Calculated properties

compound; case; theory; remark; result
aqueous Si-Ge scission with HF as the etching species (SiH2(GeH3)-GeH3 cluster for SiGe); no further explicit waters, etchant at 1 mol/L, direct path with no adduct; PBE0-D3(BJ)/SMD//B3LYP-D4; "this method missed its lab check; ωB97M-V's barriers for Ge and SiGe are far above those from measured etch rates"; "Gibbs energy barrier at 25 °C (largest rise from the reactants or any minimum reached first) 186.6 kJ/mol; log10 of the Eyring rate per bond in s⁻¹ (25 °C, 1 mol/L of etchant) -19.9"
the aqueous cleavage of the Si-N bond of Si(OSi(OH)3)(OH)2-NHSiH3 (a cluster model of nitride with silica on it) by water (helped by NH3); 3 further explicit waters, etchant at 1 mol/L, associative path; ωB97M-V/C-PCM//B3LYP-D4; "this method missed its lab check; ωB97M-V's Si-N barriers are far below those from measured etch rates"; "Gibbs energy barrier at 25 °C (largest rise from the reactants or any minimum reached first) 59.6 kJ/mol; log10 of the Eyring rate per bond in s⁻¹ (25 °C, 1 mol/L of etchant) 2.3"
Si–N bond cleavage in Si(NH2)(OH)2-N(SiH3)2 (a silicon nitride cluster model) by HF2⁻ with NH4⁺ in aqueous solution; 3 further explicit waters, etchant at 1 mol/L, its parts already together, associative path; ωB97M-V/SMD//B3LYP-D4; "this method missed its lab check; probably overstates the barrier, as another protonated group would leave first; ωB97M-V's Si-N barriers are far below those from measured etch rates"; "Gibbs energy barrier at 25 °C (largest rise from the reactants or any minimum reached first) 33.9 kJ/mol; log10 of the Eyring rate per bond in s⁻¹ (25 °C, 1 mol/L of preassociated etchant) 6.9"